- Cl2NbS2 (space group C2/m), -2.4% uniaxial deformation along [100], cell otherwise fixed: PBE+D3(BJ) strain-induced change in total energy 4.118 meV atom⁻¹, uniaxial stress (+ tensile, − compressive) -2.099 GPa
- NiB (space group Pm-3m): DFT-PBE C44 79.61 GPa, ν_VRH 0.393, longitudinal sound speed in the polycrystalline material 7.074 km/s, aggregate shear-wave velocity VS 2.972 km/s, Debye characteristic temperature from elastic data 501.0 K
- GaInN3Sc (space group P3m1), +2.25% [1-100] uniaxial strain: DFT-PBE (remark: without LO-TO splitting) highest phonon wavenumber at q = 0 (without LO–TO splitting) 638 cm^-1
- ordered Sn0.1Ge0.2Si0.7 (space group R3m): LAK effective mass of electrons 0.29 m₀
- AsLi2Mn3O8 (space group C2/m): PBE+U E_form -2.06 eV/atom
- Cd3Ta (space group Pm-3m): DFT-PBEsol N(E) within ~0.2 eV of EF 0.352 states/eV per atom, Fermi velocity averaged over the Fermi surface 5.499 10⁵ m/s
- ordered Sn0.2Si0.8C (space group I-4m2), at p = 15 GPa: DFT-PBEsol (remark: doubtful) static dielectric constant ε0 10.8
- CuAu-ordered GaP0.5As0.5 (space group P-4m2), biaxially strained by +0.5% in the (001) plane: DFT-PBE computed lowest direct bandgap 0.767 eV; vs experiment: GaP0.5As0.5 (alloy, F-43m): smallest direct gap 2.04 eV (polycrystal, 1e+17 carriers per cm³, 300 K, electroreflectance)